Formula; Symmetry; Theory; Lattice thermal conductivity in its best direction at 300 K by the Boltzmann equation in r2SCAN [W/(m K)]
barium magnesium phosphide (BaMg2P2); P-3m1; r²SCAN; 7.11
TmZnAsO; P4/nmm; r²SCAN; 6.97